Simulation summary

MoGeSi (No. 107), (110) surface, 6.9 Å film by PBEsol -> average distance from each atom to its closest neighbor 2.566 Å, extent of the slab's atomic coordinates along the surface normal 4.825 Å, shortest nearest-neighbor distance 2.512 Å
Heusler ScCu2In (No. 225), (110) surface, 4.5 Å film by PBEsol -> mean density of states in a window of roughly ±0.2 eV centred on EF 0.645 states/eV per atom
Y2ScAlO6 (No. 187), neutral H interstitial defect (H_i), 30-atom cell, from the pure elements by SCAN (remark: doubtful: it includes the strain energy of another functional's geometry) -> formation enthalpy 2.32 eV
NbMnP (No. 62), (010) surface, 7.1 Å film by LDA (remark: doubtful: it includes the strain energy of another functional's geometry) -> γ_surf 3.24 J/m^2
FeB-type TiSi (Pnma), (010) surface, 7.2 Å film by LDA (VWN) (remark: doubtful: it includes the strain energy of another functional's geometry) -> γ_surf 2.31 J/m^2
Sn4Ge3 (No. 12), (001) surface, 6.2 Å film by PBE (remark: doubtful) -> mean density of states in a window of roughly ±0.2 eV centred on EF 0.353 states/eV per atom
In2SeS (No. 160), 2D form, 1 layer by PBE0@PBE (remark: doubtful) -> ionisation energy 6.92 eV
GeSi7 (No. 38), neutral H interstitial defect (H_i), 32-atom cell, Si-rich by PET-OMAD-S (machine-learned potential) -> formation enthalpy 1.21 eV
thenardite (Na2SO4) (Fddd), (001) surface, 6.2 Å film by HSE06@PBE -> ionisation energy 8.38 eV
WIrO4 (No. 14) by TPSS -> mean density of states in a window of roughly ±0.4 eV centred on EF 0.470 states/eV per atom
SnSi2CGe2 (No. 44) by PBE -> mean density of states in a window of roughly ±0.2 eV centred on EF 0.019 states/eV per atom
PbMnCl2I2 (No. 10) by PBE+D3(BJ) (remark: without LO-TO splitting) -> highest Γ-point phonon frequency 199 cm-1